## α-cristobalite SiO2(101) with 4.9 single silanols per nm², surface O atom (bonded to Si, and to Hf of the adsorbate; 0.3 Å below the adsorbate-free surface's top heavy atom) beside the adsorbed product of the step O-Hf(NEt2)3* → O-Hf(NHEt)(NEt2)2* + CH2=CH2 (earlier: Hf(NEt2)4 binds at O-H and loses NEt2 as HNEt2), coverage 0.61 per nm²
HSE06 ΔSCF on r2SCAN+rVV10 geometries results
remark: its lab check passed, but had no case like this; the product may have lower forms
BE(O 1s) relative to E_vac of the surface prior to adsorption (single-line experimental calibration): 536.31 eV
O 1s relative binding energy (substrate line set to zero): -1.64 eV